{"compound": "Ti adatom on D0_22 Al3Ti(001) (Al-terminated)", "system": "ideal cut, lowest-energy termination", "method": "DFT (PBEsol)", "remark": "the same calculation in r2SCAN missed its lab check on pure metals' adatoms; its lowest form is Ti on Al's site plus Al adatom; uses lower magnetic states in which it wasn't relaxed", "energy barrier to migration [eV]": 1.70, "diffusion activation energy including the defect formation energy, for the stoichiometric crystal at 300 °C [eV]": 3.55, "migration barrier counted from the lowest metastable state on its path [eV]": 0.97}
{"compound": "wurtzite AlN", "space_group": "P6_3mc", "system": "As–vacancy pair moving on the N sublattice, path: the lowest for long-range travel within one plane, charge +1", "method": "DFT (r2SCAN)", "remark": "not checked against measurements", "E_mig [eV]": 4.94}
{"compound": "CoSi2", "space_group": "Fm-3m", "system": "Pt migration by the interstitial mechanism", "method": "optB86b-vdW on r2SCAN geometries", "remark": "not checked against measurements", "migration energy for three-dimensional diffusion [eV]": 2.84, "E_sol of Pt at the highest saddle point (μ_Pt = E_bulk) [eV]": 2.50}
{"compound": "tetragonal AlTiN2", "space_group": "I4_1/amd", "system": "Cu diffusing interstitially, an ordered alloy", "method": "RPBE on r2SCAN geometries", "remark": "not checked against measurements", "migration energy for three-dimensional diffusion [eV]": 0.94, "E_sol of Cu at the highest saddle point (μ_Cu = E_bulk) [eV]": 8.33}
{"compound": "fcc Ir", "space_group": "Fm-3m", "system": "Sn migration by the vacancy mechanism, path: the lowest for long-range travel, on Ir's site, paired with a vacancy of Ir", "method": "RPBE", "E_mig [eV]": 2.76}
{"compound": "zinc-blende InP", "system": "Ti–vacancy pair moving on the In sublattice, path: the lowest for long-range travel, charge -2", "method": "DFT (PBEsol)", "E_mig [eV]": 1.36}
{"compound": "osbornite (TiN)", "system": "C–vacancy pair moving on the N sublattice, path: the lowest for long-range travel", "method": "DFT (r2SCAN)", "remark": "not checked against measurements", "E_mig [eV]": 4.54}
{"compound": "cubic Nb", "space_group": "Im-3m", "system": "Co–vacancy pair moving on the Nb sublattice, path: the lowest for long-range travel", "method": "DFT (r2SCAN)", "remark": "an unconfirmed saddle", "E_mig [eV]": 1.42}
{"compound": "the Al adatom on Al-terminated C2/m CuAl(11-1)", "system": "top atoms shifted to the lowest form found in the cut's own cell, cell with β = 125°", "method": "RPBE", "remark": "the same calculation in r2SCAN missed its lab check on pure metals' adatoms; another, rearranged cut of this plane is lower; this form of the face wouldn't be stable in equilibrium", "energy barrier to migration parallel to [1-10] [eV]": 0.69}
{"compound": "Mo vacancy on Si-terminated A15 Mo3Si(111)", "system": "ideal cut, lowest-energy termination", "method": "DFT (PBEsol)", "remark": "the same calculation in r2SCAN missed its lab check on pure metals' adatoms; this ideal face wouldn't be stable in equilibrium", "energy barrier to migration [eV]": 2.59, "diffusion activation energy including the defect formation energy, for the stoichiometric crystal at 300 °C [eV]": 2.90}
{"compound": "orthorhombic NiSi", "space_group": "Pnma", "system": "Pd diffusing interstitially, axes b < a < c", "method": "PBEsol on r2SCAN geometries", "remark": "not checked against measurements", "migration barrier Em (∥ [010]) [eV]": 2.60, "migration energy in the (100) plane [eV]": 2.75, "migration energy for three-dimensional diffusion [eV]": 2.75, "E_sol of Pd at the highest saddle point (μ_Pd = E_bulk) [eV]": 3.37, "true interstitial energy above the ground-state configuration on a host lattice site [eV]": 1.64, "interstitial migration energy Em along a path that never takes a substitutional site [eV]": 1.56}
{"compound": "Ti", "space_group": "P63/mmc", "system": "W migration by the vacancy mechanism, on Ti's site, paired with a vacancy of Ti", "method": "RPBE on r2SCAN geometries", "remark": "not checked against measurements; a lower path may be missing", "migration energy in the (001) plane [eV]": 0.60, "upper bound on the barrier to 3D long-range migration, Em [eV]": 0.63, "highest saddle-point energy for solute jumps, relative to the most stable solute–vacancy pair [eV]": 0.60}
{"compound": "sinoite (Si2N2O)", "system": "As diffusing interstitially, path: the lowest for long-range travel along one line, charge -1", "method": "DFT (r2SCAN)", "remark": "not checked against measurements", "E_mig [eV]": 0.80}
{"compound": "TaSi2", "space_group": "P6222", "system": "Ag migration by the interstitial mechanism", "method": "DFT (r2SCAN)", "remark": "not checked against measurements", "migration energy for three-dimensional diffusion [eV]": 0.83, "E_sol of Ag at the highest saddle point (μ_Ag = E_bulk) [eV]": 6.47}
{"compound": "hexagonal AlTa2C", "space_group": "P6_3/mmc", "system": "vacancy-mediated Al self-diffusion, self-diffusion", "method": "DFT (r2SCAN)", "remark": "not checked against measurements; activation energies built on it missed their lab check", "migration energy in the (001) plane [eV]": 0.67}
{"compound": "diffusion of the Si self-interstitial along the coincidence interface of tetragonal WSi2(110) with N-terminated TiN(111)", "system": "matched at 4:9 surface cells, rotated by 0.2°, TiN strained by 1.2% and 0.4%", "method": "DFT (PBEsol)", "remark": "the same calculation in r2SCAN missed its lab check; an idealized interface", "[-111] migration barrier [eV]": 1.36, "migration energy in the plane, orthogonal to [-111] [eV]": 1.36, "lowest-direction migration energy relative to bulk [eV]": 0.93, "migration barrier in the easiest direction minus the bulk's, plus the segregation energy [eV]": -5.82}
{"compound": "orthorhombic ScSi", "space_group": "Cmcm", "system": "Sc_Si-V_Si pair", "method": "RPBE", "remark": "the same calculation in r2SCAN missed its lab check on diffusion in compounds", "activation energy for migration along [100] [eV]": 3.02, "Ea for diffusion ∥ a, including the formation energy, stoichiometric material at 300 °C [eV]": 7.73, "Em along b [eV]": 3.45, "activation energy for diffusion along b (formation + migration), stoichiometric crystal at 300 °C [eV]": 8.15, "migration energy along the c axis [eV]": 1.74, "defect formation energy plus migration barrier along the c axis, stoichiometric crystal at 300 °C [eV]": 6.44}
{"compound": "diffusion of the Si vacancy along the (211) twin boundary in C11b WSi2", "method": "DFT (r2SCAN)", "remark": "not checked against measurements", "[1-20] migration barrier [eV]": 0.81, "[21-5] migration barrier [eV]": 0.81, "lowest-direction migration energy relative to bulk [eV]": 0.12, "migration barrier in the easiest direction minus the bulk's, plus the segregation energy [eV]": -0.86}
{"compound": "beta-Si3N4", "space_group": "P63/m", "system": "P migration by the interstitial mechanism, path: the lowest for long-range travel along one line, charge -1", "method": "DFT (r2SCAN)", "remark": "not checked against measurements", "E_mig [eV]": 0.74, "migration volume ΔVm = ∂Em/∂P [Å3]": -1.7, "strain derivative of the migration barrier for biaxial strain in the (001) plane (tensile positive) [meV/%]": 47, "smallest signed change in migration barrier per unit tensile strain over all orientations, uniaxial stress along [100] [meV/%]": -60, "maximum strain derivative of the migration barrier over orientations, uniaxial stress along [100] (tensile strain positive) [meV/%]": 109}
{"compound": "cubic diamond (C)", "system": "Ti diffusing interstitially, path: the lowest for long-range travel, charge 0", "method": "hybrid DFT (HSE06)", "E_mig [eV]": 1.38}
{"compound": "Ni vacancy on Al/Ni-terminated D513 Ni2Al3(01-11)", "system": "ideal cut, lowest-energy termination", "method": "RPBE", "remark": "the same calculation in r2SCAN missed its lab check on pure metals' adatoms; this ideal face wouldn't be stable in equilibrium", "energy barrier to migration parallel to [100] [eV]": 1.82, "activation energy for diffusion along [100] (formation + migration), stoichiometric crystal at 300 °C [eV]": 2.00}
{"compound": "face-centered cubic Au", "system": "F diffusing interstitially, path: the lowest for long-range travel", "method": "DFT (PBEsol)", "E_mig [eV]": 0.37}
{"compound": "ferroelectric orthorhombic HfO2", "system": "Ca diffusing interstitially, path: the lowest for long-range travel along one line, charge +2", "method": "DFT (r2SCAN)", "remark": "depends on the cell's size; not checked against measurements", "E_mig [eV]": 2.37}
{"compound": "Al adatom on the Al/Zr-terminated L1_2 Al3Zr(100) surface", "system": "ideal cut, lowest-energy termination", "method": "DFT (PBEsol)", "remark": "the same calculation in r2SCAN missed its lab check on pure metals' adatoms", "energy barrier to migration [eV]": 0.39, "diffusion activation energy including the defect formation energy, for the stoichiometric crystal at 300 °C [eV]": 1.44}
{"compound": "c-In2O3", "system": "Fe diffusing interstitially, path: the lowest for long-range travel, charge +3", "method": "DFT (PBEsol)", "remark": "not checked against measurements", "E_mig [eV]": 0.79, "migration volume ΔVm = ∂Em/∂P [Å3]": 5.9}
{"compound": "Si surface vacancy on MnP-structured RhSi(101) with mixed Rh–Si termination", "system": "top atoms shifted to the lowest form found in the cut's own cell", "method": "DFT (PBEsol)", "remark": "the same calculation in r2SCAN missed its lab check on pure metals' adatoms; a lower path may exist", "migration barrier perpendicular to [010] [eV]": 2.88, "E_f + Em, diffusion ⊥ [010], stoichiometric, 300 °C [eV]": 3.87}
{"compound": "Al3Sc", "space_group": "Pm-3m", "system": "interstitial Al", "method": "DFT (PBEsol)", "remark": "the same calculation in r2SCAN missed its lab check on diffusion in compounds; no saddle was resolved above the path's highest minimum; the saddle point is unconfirmed", "E_mig [eV]": 0.04, "activation enthalpy of diffusion, ΔHf + ΔHm, at stoichiometry and 300 °C [eV]": 3.25}
{"compound": "W2C", "space_group": "P-31m", "system": "Al migration by the vacancy mechanism, on W's site, paired with a vacancy of W", "method": "PBEsol on r2SCAN geometries", "remark": "not checked against measurements; activation energies built on it missed their lab check", "migration barrier Em (∥ [001]) [eV]": 2.75, "upper bound on the barrier to 3D long-range migration, Em [eV]": 3.15, "highest saddle-point energy for solute jumps, relative to the most stable solute–vacancy pair [eV]": 1.10}
{"compound": "corundum (Al2O3)", "system": "Ni diffusing interstitially, path: the lowest for long-range travel, charge 0", "method": "DFT (PBEsol)", "remark": "not checked against measurements", "E_mig [eV]": 1.49, "migration volume ΔVm = ∂Em/∂P [Å3]": 4.9, "strain derivative of the migration barrier for biaxial strain in the (001) plane (tensile positive) [meV/%]": -171, "smallest signed change in migration barrier per unit tensile strain over all orientations, uniaxial stress along [100] [meV/%]": -106, "maximum strain derivative of the migration barrier over orientations, uniaxial stress along [100] (tensile strain positive) [meV/%]": -9}
{"compound": "diffusion of the Ni self-interstitial in bulk fluorite NiSi2", "method": "DFT (PBEsol)", "remark": "not checked against measurements; a path might leave an antisite behind", "E_mig [eV]": 1.60}
{"compound": "cubic TaC", "space_group": "Fm-3m", "system": "Si diffusing interstitially", "method": "HSE06 on r2SCAN geometries", "remark": "not checked against measurements; a hybrid on so coarse a k-mesh is unreliable in a metal", "migration energy for three-dimensional diffusion [eV]": 3.11}
{"compound": "orthorhombic YSi", "space_group": "Cmcm", "system": "Y_Si-V_Si pair", "method": "RPBE", "remark": "the same calculation in r2SCAN missed its lab check on diffusion in compounds", "activation energy for migration along [100] [eV]": 3.25, "Ea for diffusion ∥ a, including the formation energy, stoichiometric material at 300 °C [eV]": 8.16, "migration energy along the c axis [eV]": 2.28, "defect formation energy plus migration barrier along the c axis, stoichiometric crystal at 300 °C [eV]": 7.19, "activation energy for c-axis migration, measured from the lowest-lying metastable configuration on the path [eV]": 0.98}